Simulation summary

r²SCAN ΔSCF on r²SCAN+rVV10 geometries gives an N atom (in Cl3H3MoN2; bonded to H, N and Mo) of the adsorbed product of the step O-MoCl4* + N2H4 → O-MoCl3(NHNH2)* + HCl (earlier: MoCl5 binds at O-H and loses Cl as HCl) on α-cristobalite SiO$_2$(101) with 4.9 Q³ silanols/nm² (surface concentration Γ = 0.61 nm⁻²) (remark: not checked against measurements; the product may have lower forms) a core-level N 1s binding-energy shift (relative to N bonded to 2 H and N in gaseous N2H4) of -0.13 eV, an initial-state part of the N 1s shift (relative to N bonded to 2 H and N in gaseous N2H4) of 2.63 eV and a final-state (screening) part of the N 1s shift (relative to N bonded to 2 H and N in gaseous N2H4) of -2.76 eV.